First-principles data

ordered Sn₀.₅Ge₀.₅O (Pc) (+1% biaxial strain in the (010) plane) was studied in mBJ, where its lowest photon energy hν with α ≥ 10 μm⁻¹ equals 3.380 eV, its reflectivity at 589 nm equals 18.76 %, its refractive index at 589 nm equals 2.528, its extinction coefficient k at 589 nm equals 0.000, its refractive index at 193 nm equals 1.641 and its extinction coefficient k at 193 nm equals 1.176.